First-principles data

Within HSE06 hybrid DFT, a ruthenium dopant on a cadmium site (Ru_Cd) in zinc-blende cadmium telluride is found to have a transition level above valence band (+2/+1) of 0.16 eV, a transition level below conduction band (+2/+1) of 1.41 eV, a transition level above valence band (+1/0) of 0.58 eV, a transition level below conduction band (+1/0) of 0.99 eV, a transition level above valence band (0/-1) of 1.03 eV and a transition level below conduction band (0/-1) of 0.54 eV.
A chemically disordered alloy of Y₀.₁₀₈Sc₀.₈₉₂N (space group Fm3̄m, #225) was studied in HSE06 hybrid DFT, where its computed band gap equals 0.95 eV.
Within r2SCAN meta-GGA, a chemically disordered alloy of V₀.₀₃₃Be₀.₉₆₇Se (space group F4̄3m, #216) is found to have a mixing energy of 15.7 meV/atom, an interaction parameter of 0.972 eV per shared site, a net spin moment of 0.05 μB/atom, a density of 4.25 g/cm³ and a volume above Vegard's law of 0.3 %.
Within r2SCAN meta-GGA, an isolated Se impurity in NiAs-type AuSn (remark: it replaces Sn; with a chemical potential of -0.26 eV for the replaced atom) is found to have a heat of solution from its element of 0.21 eV.
Within r2SCAN with HSE06 band edges, gold on the barium site (Au_Ba) in BaAu₂O₄ (space group I4₁/a, #88) (remark: further charges may be stable) is found to have a unpaired electrons (charge 0) of 1 and a unpaired electrons (charge -1) of 0.00.
Within r2SCAN meta-GGA, the CaSnTeO₆(101̄0) surface (space group P3̄1c, #163) (Sn (out of SnTe) termination above 2 O, 2 O, Te (out of SnTe) and 2 O, from the bulk band edges) is found to have an ionization potential of 5.55 eV.
Within r2SCAN with HSE06 band edges, an aluminum dopant on a germanium site (Al_Ge) in Na₂Ga₂GeO₆ (space group C2/m, #12) (remark: further charges may be stable) is found to have a zero phonon line (electron capture at charge 0) of 3.50 eV, a relaxation energy (electron capture at charge 0) of 1.36 eV, a mean phonon energy (electron capture at charge 0) of 63 meV, a lower bound on the Huang Rhys factor (electron capture at charge 0) of 21.6, a classical barrier to nonradiative capture (electron capture at charge 0) of 0.83 eV and an emission peak if radiative (electron capture at charge 0) of 2.13 eV.
Within r2SCAN meta-GGA, the LaBN₂(0 0 1) surface (space group P1̄, #2) (LaN termination above N, from the bulk band edges) is found to have an ionization potential of 2.96 eV.
An interstitial silver atom (Agᵢ) in β-silicon nitride was studied in r2SCAN with HSE06 band edges, where its unpaired electrons (charge +1) equals 0.00, its unpaired electrons (charge 0) equals 1 and its unpaired electrons (charge -1) equals 0.00.
Ac₂GeI₂ (space group R3̄m, #166) was studied in r2SCAN+rVV10, where its energy above hull equals 0.0 meV/atom, its cohesive energy equals 4.39 eV/atom, its density equals 6.29 g/cm³ and its formation energy with spin-orbit coupling equals -1.452 eV/atom.
Within r2SCAN+rVV10, C26H26Cu2N8O8 (space group P-1) is found to have an exfoliation energy of 14.2 meV/Å², an exfoliation energy of 23 meV/atom, an exfoliation energy without relaxing the layer of 19.6 meV/Å² and a layer ionisation energy of 4.86 eV.
Interstitial silicon (Siᵢ) in 4H-silicon carbide was studied in r2SCAN with HSE06 band edges (remark: further charges may be stable), where its zero phonon line (electron capture at charge +4) equals 1.66 eV, its relaxation energy (electron capture at charge +4) equals 0.41 eV, its emission peak if radiative (electron capture at charge +4) equals 1.25 eV and its emission width at 300 K (electron capture at charge +4) equals 0.36 eV.
Within r2SCAN+rVV10 with HSE06 band edges, a bismuth monovacancy (V_Bi) in BiInS₃ (space group P2₁/m, #11) (in the growth that favours it most) is found to have a formation energy with Fermi level at valence band top (charge -3) of 4.28 eV.
Hg on Cd's site in HgCd3Se4 (space group Pmn21) (site 2a at 0 0.83 0.5, in the growth that favours it most) was studied in r2SCAN+rVV10 with HSE06 band edges, where its formation energy with Fermi level in mid gap equals 0.07 eV.
Within HSE06 hybrid DFT, the Sn₆SiO₈(1 0 0) surface (space group F4̄3m, #216) (half a layer of Sn termination above 2 O, from the bulk band edges) is found to have an ionization potential of 4.65 eV.
La₄RuN (space group C2/m, #12) was studied in r2SCAN+rVV10, where its net magnetic moment equals 0.14 μB per atom.